* Pt₂Cu₃ (space group #139): EAM (force field) (remark: without LO-TO splitting) highest zone-center phonon 248 cm⁻¹
* MoWO6 (space group P4/mmm), +1% biaxial strain in the (001) plane: DFT (LDA) (remark: without LO-TO splitting) highest zone-center phonon 981 cm⁻¹
* TaSi₂ (space group #139): PBE+SOC (remark: without LO-TO splitting) highest zone-center phonon 338 cm⁻¹
* AgPt₇ (space group #225): PET-OMat-S (machine-learned potential) (remark: without LO-TO splitting) highest zone-center phonon 205 cm⁻¹